a (010)-oriented Ge1 O4 Si1 surface [Cmmm] (film thickness 6.2 Å) was studied in PBE, where its γ_surf equals 0.69 J m-2.